Calculated properties

* GaAl2P3 [Imm2], (100) surface, 7.7 Å film: PBEsol nearest-neighbor distance averaged over all atoms 2.333 angstrom, vertical distance between the film's topmost and bottommost nuclei 6.213 angstrom, closest atom–atom distance 2.319 angstrom
* rhombohedral SnSiC2 (11-20) [R3m], thickness t = 5.0 Å: PBEsol nearest-neighbor distance averaged over all atoms 1.841 angstrom, vertical distance between the film's topmost and bottommost nuclei 3.664 angstrom, closest atom–atom distance 1.597 angstrom